Simulation summary

Crystal & Space group & System & Method & Remark & Result & expt. \\
\hline
CaAu$_{3}$Ta$_{6}$Nb$_{5}$O$_{30}$ & R3, No. 146 & - & DFT-HSE06 & - & theoretical minimum direct band gap 2.37 eV; theoretical energy gap including spin-orbit interaction 1.81 eV & - \\
Cs$_{3}$AlO$_{3}$ & C2/m, No. 12 & - & G0W0 with spin-orbit coupling & - & theoretical band gap 5.1 eV & - \\
Ba$_{2}$ZnNiO$_{5}$ & P$\bar{6}$2m, No. 189 & - & r2SCAN+U & - & formation energy per atom -2.0 eV per atom & - \\
Ta$_{16}$Os$_{16}$Ir$_{16}$Zn$_{15}$Al & I$\bar{4}$3m, No. 217 & H$_\text{i}$ center & DFT-r2SCAN & - & binding energy of a single interstitial H atom -1.15 eV; lattice volume expansion due to a single hydrogen interstitial 3.8 Å3; change in the cell's net magnetic moment due to a single hydrogen interstitial 0.00 μ_B & - \\
Pt$_{8}$Ge & P$\bar{3}$1m, No. 162 & - & DFT-r2SCAN & - & magnetic moment per atom 0.0 Bohr magnetons per atom & - \\
Mg3ZnO4 & I4/mmm & start: r²SCAN & GW (G0W0 from r2SCAN) & - & theoretical band gap 5.4 eV & - \\
Sr3RhPt2Sn3 & P-62m & (30-31) surface & DFT-r2SCAN & - & γ$_{surf}$ 0.8 J/m^2 & - \\
Fe$_{6}$Ni$_{16}$Si$_{7}$ G-phase & - & (100) surface plane & DFT-r2SCAN & - & γ$_{surf}$ 2.2 J/m^2 & - \\
SrCe$_{2}$O$_{4}$ & P6$_{3}$/mmc, No. 194 & - & DFT-r2SCAN & - & B$_{0}$ 102 GPa & - \\
ZnGeBr6 & C2/c & - & DFT-r2SCAN & - & formation energy per atom -0.8 eV per atom & - \\
Mg3Mn2Ti5N10 & P-1 & - & DFT-r2SCAN & - & largest local moment 3.88 μ_B; μ$_{0M}$ 0.00 T; Fermi-level spin polarization magnitude 0.00 %; min(E$_{non}$-FM) − E$_{FM}$ -39 meV per magnetic atom & - \\
TlTaF$_{6}$ & R$\bar{3}$, No. 148 & - & DFT-r2SCAN & - & theoretical density 6.38 g/cm3; E$_{coh}$ 5.12 eV per atom & - \\
La$_{2}$Se$_{3}$ & Pnma, No. 62 & - & DFT-HSE06 & - & theoretical minimum direct band gap 1.13 eV; theoretical energy gap including spin-orbit interaction 1.05 eV & La2Se3 (I-43d): band gap = 2.3 eV \\
Ta$_{7}$Ni$_{18}$Pd$_{3}$ & P2$_{1}$/m, No. 11 & (001) surface plane & RPBE & - & H adsorption energy (RPBE) -0.18 eV; RPBE-calculated adsorption energy E$_{ads}$ for OH -0.82 eV; ΔE_H* − ΔE_OH* from RPBE 0.63 eV & - \\
BaSrGeO$_{4}$ & P2$_{1}$2$_{1}$2$_{1}$, No. 19 & - & DFT-HSE06 & - & theoretical minimum direct band gap 5.84 eV; theoretical energy gap including spin-orbit interaction 5.83 eV & - \\
HgSiI$_{2}$ & Pmma, No. 51 & (102) surface plane & r2SCAN+rVV10 & perhaps lowered by a distortion & γ$_{surf}$ 0.1 J/m^2 & - \\